First-principles data

We ran r²SCAN+SOC on the (110) surface of PuIn (P4/mmm) (8.8 Å film) (remark: doubtful: differences from other cells or methods may come from unequal k-meshes, smearings or other settings) and found that its density of states within about 0.2 eV of the Fermi level is 1.658 states/eV per atom, its largest spin moment on one atom is 5.451 μB and its largest orbital moment on one atom, in size is 1.594 μB.